Calculated properties

1. Co (Fm-3m), Ni on Co's site: RPBE on-site magnetic moment of the solute 0.7 μ_B, defect-induced magnetic moment change ΔM -1.0 μ_B